Calculated properties

Sb2Te3 (R-3m), tetradymite structure, shear strain on (0001) toward [1-100] with the other five stress components relaxed / optB88-vdW / true shear stress (at 7% shear strain): 0.52 GPa
Ni2Si (Pnma), Co2Si-type phase, lattice parameters b < a < c, shear deformation in the (010)[001] system with relaxation of the other stresses / GGA-PBEsol / true shear stress (at 19.8% shear strain): 6.20 GPa / true shear stress (at 21% shear strain): 6.19 GPa / true shear stress (at 22.8% shear strain): 6.03 GPa / true shear stress (at 24.5% shear strain): 5.73 GPa
Re (P63/mmc), in shear on (0001) along [1-100], other stresses relaxed / GGA-PBEsol (remark: in r2SCAN the structure is unstable, or nearly so, even before it's strained) / true shear stress (at 1.4% shear strain): 2.46 GPa / true shear stress (at 3.5% shear strain): 6.07 GPa / true shear stress (at 5.2% shear strain): 8.93 GPa / true shear stress (at 6.1% shear strain): 10.2 GPa / true shear stress (at 7% shear strain): 11.0 GPa / true shear stress (at 8.3% shear strain): 11.7 GPa
Si (P63/mmc), hexagonal-diamond structure, in shear on (10-10) along [-12-10], other stresses relaxed / r²SCAN / true shear stress (at 1.4% shear strain): 1.03 GPa / true shear stress (at 3.5% shear strain): 2.56 GPa / true shear stress (at 7% shear strain): 4.98 GPa / true shear stress (at 10.5% shear strain): 6.96 GPa / true shear stress (at 14% shear strain): 8.68 GPa / true shear stress (at 17.5% shear strain): 10.0 GPa
NbN (Fm-3m), under (111)[-1-12] shear, all other stress components relaxed / RPBE (remark: in r2SCAN the structure is unstable, or nearly so, even before it's strained) / true shear stress (at 1.4% shear strain): 1.79 GPa / true shear stress (at 3.5% shear strain): 4.80 GPa / true shear stress (at 7% shear strain): 10.0 GPa / true shear stress (at 10.5% shear strain): 14.5 GPa / true shear stress (at 14% shear strain): 17.3 GPa / true shear stress (at 17.5% shear strain): 18.7 GPa
TaSi2 (P6222), C40, [0001](11-20) shear, all other σ_ij = 0 / RPBE / true shear stress (at 1.4% shear strain): 1.86 GPa / true shear stress (at 3.5% shear strain): 4.62 GPa / true shear stress (at 7% shear strain): 9.09 GPa / true shear stress (at 10.5% shear strain): 13.2 GPa / true shear stress (at 14% shear strain): 16.7 GPa / true shear stress (at 17.5% shear strain): 19.3 GPa
Co (Fm-3m), under (111)[1-10] shear, all other stress components relaxed / RPBE / true shear stress (at 1.4% shear strain): 1.00 GPa / true shear stress (at 3.5% shear strain): 2.39 GPa / true shear stress (at 7% shear strain): 4.06 GPa / true shear stress (at 10.5% shear strain): 4.69 GPa / true shear stress (at 11.4% shear strain): 4.75 GPa / true shear stress (at 12.2% shear strain): 4.80 GPa
BN (P63mc), wurtzite structure, in shear on (0001) along [2-1-10], other stresses relaxed / RPBE / true shear stress (at 21% shear strain): 58.6 GPa / true shear stress (at 24.5% shear strain): 64.5 GPa / true shear stress (at 28% shear strain): 68.3 GPa / true shear stress (at 28.9% shear strain): 68.4 GPa